First-principles data

At the r2SCAN+rVV10 level, Hg3(SeO4)(TeO3)2 (P21, monoclinic) shows a me* at 9° from c of 0.74 m₀, an electron m* (∥ b) of 1.2 m₀ and an electron mass in a direction 9° away from the perpendicular to the b–c plane of 2.0 m₀. According to r2SCAN+rVV10, PbCdGe2Cl8 (P-1, triclinic) has an electron m* at 9° relative to [1−10] of 0.40 m₀, an electron m* at 14° relative to [111] of 1.2 m₀ and an electron m* at 7° relative to [11−1] of 1.6 m₀. According to r2SCAN+rVV10, RbYMnTe3 (Cmcm, orthorhombic) has a me* along c of 1.4 m₀, an electron effective mass along a of 1.4 m₀ and an electron m* (∥ b) of 9.6 m₀. At the r2SCAN meta-GGA level, Pb2V2O7 (P21/c, monoclinic) shows an effective mass of electrons at an angle of 6° to the crystallographic a axis of 3.4 m₀, an electron m* (∥ b) of 5.6 m₀ and an electron effective mass at 6° from the normal to the ab plane of 10 m₀. According to r2SCAN meta-GGA, In2TeO6 (P321) has an electron mass m* in the basal (ab) plane of 0.24 m₀ and a me* along c of 0.26 m₀. According to r2SCAN meta-GGA, CaCuScTe2S (Cmcm) has an electron effective mass along a of 0.37 m₀, an electron m* (∥ b) of 0.66 m₀ and a me* along c of 0.96 m₀. At the r2SCAN meta-GGA level, Fr2TlF3 (Cmcm, orthorhombic) shows a me* along c of 0.28 m₀, an electron m* (∥ b) of 0.68 m₀ and an electron effective mass along a of 1.7 m₀. According to r2SCAN+rVV10, α-BiI (C2/m) has an electron m* (∥ b) of 0.11 m₀, an electron effective mass along a of 0.24 m₀ and an out-of-plane (⊥ ab) electron effective mass m* of 6.4 m₀. At the r2SCAN+rVV10 level, Ag2PdBr4 (Cmce, orthorhombic) shows an electron m* (∥ b) of 1.8 m₀, a me* along c of 1.9 m₀ and an electron effective mass along a of 2.4 m₀. At the r2SCAN+rVV10 level, Rb2MoS3 (P-1) shows an electron m* at 17° relative to [1−11] of 4.4 m₀, an electron m* at 22° relative to [10−1] of 4.9 m₀ and an effective mass of electrons at an angle of 14° to the crystallographic b axis of 6.6 m₀. At the r2SCAN meta-GGA level, SrMnPoO6 (P312) shows an electron mass m* in the basal (ab) plane of 0.86 m₀ and a me* along c of 2.1 m₀. At the r2SCAN+rVV10 level, Cs2KAlAs2 (Ibam) shows an electron effective mass along a of 0.18 m₀, an electron m* (∥ b) of 0.24 m₀ and a me* along c of 0.24 m₀. According to r2SCAN meta-GGA, LiY2AgS4 (P2/m, monoclinic) has an electron m* (∥ b) of 0.53 m₀, an electron effective mass at 17° from the normal to the ab plane of 0.74 m₀ and an effective mass of electrons at an angle of 17° to the crystallographic a axis of 1.1 m₀. According to r2SCAN meta-GGA, KLiTlF5 (C2/c, monoclinic) has a me* at 2° from c of 0.79 m₀, an electron mass in a direction 2° away from the perpendicular to the b–c plane of 1.0 m₀ and an electron m* (∥ b) of 1.1 m₀. At the r2SCAN+rVV10 level, MgIn4S7 (P-3m1, trigonal) shows an electron mass m* in the basal (ab) plane of 0.31 m₀ and a me* along c of 4.5 m₀. According to r2SCAN+rVV10, BaSr8As6 (R-3, rhombohedral) has an electron mass m* in the basal (ab) plane of 0.59 m₀ and a me* along c of 0.52 m₀. According to r2SCAN+rVV10, KBiGeTe3 (P3m1, trigonal) has an electron mass m* in the basal (ab) plane of 0.18 m₀ and a me* along c of 14 m₀. At the r2SCAN meta-GGA level, CuZn3W4O16 (P2, monoclinic) shows an electron effective mass along a of 1.8 m₀, an out-of-plane (⊥ ab) electron effective mass m* of 9.8 m₀ and an electron m* (∥ b) of 19 m₀. According to r2SCAN meta-GGA, SrMg2TcN4 (Pmn21, orthorhombic) has an electron m* (∥ b) of 1.6 m₀, a me* along c of 2.2 m₀ and an electron effective mass along a of 13 m₀. At the r2SCAN meta-GGA level, Li2SrSiS4 (I-42m, tetragonal) shows an electron mass m* in the basal (ab) plane of 0.49 m₀ and a me* along c of 0.42 m₀. At the r2SCAN+U level, LiBaNiF6 (Cc, monoclinic) shows an electron m* at 28° relative to [101] of 14 m₀. According to r2SCAN meta-GGA, LiLaS2 (P21/c) has an effective mass of electrons at an angle of 12° to the crystallographic a axis of 0.67 m₀, an electron m* (∥ b) of 0.96 m₀ and an electron effective mass at 12° from the normal to the ab plane of 1.3 m₀. According to r2SCAN+rVV10, C17H19NO3 (P21) has an electron effective mass along a of 15 m₀ and an electron m* (∥ b) of 21 m₀. According to r2SCAN+rVV10, AuRhF6 (C2/m) has an electron m* at 3° relative to [101] of 0.52 m₀, an electron m* at 3° relative to [10−1] of 3.3 m₀ and an electron m* (∥ b) of 18 m₀. At the r2SCAN+rVV10 level, C26H48Cl2P2Pd (P1, triclinic) shows an electron effective mass along a of 1.6 m₀ and an electron effective mass at 8° from the normal to the ab plane of 31 m₀. According to r2SCAN+rVV10, Ba2GeTe2Se2 (P21/m) has a me* along c of 0.29 m₀, an electron m* (∥ b) of 0.73 m₀ and an effective mass of electrons normal to the (100) plane of 16 m₀. At the r2SCAN+rVV10 level, C13H18N2O6 (P-1, triclinic) shows an effective mass of electrons at an angle of 2° to the crystallographic b axis of 1.6 m₀. At the r2SCAN+rVV10 level, C11H11N3S2 (P-1, triclinic) shows a me* at 14° from c of 3.1 m₀, an effective mass of electrons at an angle of 23° to the crystallographic a axis of 6.2 m₀ and a me* at 11° from the (010) plane normal of 20 m₀. At the r2SCAN+rVV10 level, BaSr2SnS4 (Imma, orthorhombic) shows an electron m* (∥ b) of 0.36 m₀, an electron effective mass along a of 0.40 m₀ and a me* along c of 1.1 m₀. According to r2SCAN meta-GGA, InNb2F11 (Ibam, orthorhombic) has an electron effective mass along a of 2.3 m₀ and an electron m* (∥ b) of 3.6 m₀. According to r2SCAN+rVV10, C10H12O4S (P21, monoclinic) has an electron m* (∥ b) of 2.0 m₀ and an effective mass of electrons at an angle of 2° to the crystallographic a axis of 17 m₀. According to r2SCAN+rVV10, Ba2BiScS5 (Cmc21, orthorhombic) has an electron effective mass along a of 0.68 m₀, a me* along c of 0.85 m₀ and an electron m* (∥ b) of 14 m₀.